First-principles data

| crystal | system | theory | result |
|---|---|---|---|
| Ru(tmm)(CO)3 adsorbed on Al-terminated RuAl(100) precovered with 16.1 H per nm² | 1.61 nm² cell, tmm: trimethylenemethane | rev-vdW-DF2 | shortest interfacial Ru–Al bond, adsorbate Ru to surface Al 2.98 Å; shortest interfacial C–Al bond, adsorbate C to surface Al 2.02 Å; shortest interfacial O–Al bond, adsorbate O to surface Al 1.95 Å; length of the longest Ru-C bond within the adsorbed species 2.33 Å; max. C-C bond length (adsorbate) 1.49 Å; length of the longest C-O bond within the adsorbed species 1.20 Å |
| RuCl₄ adsorbed on Al-precovered Ru(0001) with 13.8 Al atoms per nm² | 1.02 nm² cell | rev-vdW-DF2 | shortest interfacial Ru–Al bond, adsorbate Ru to surface Al 2.39 Å; shortest interfacial Cl–Al bond, adsorbate Cl to surface Al 2.40 Å; length of the longest Ru-Cl bond within the adsorbed species 2.43 Å |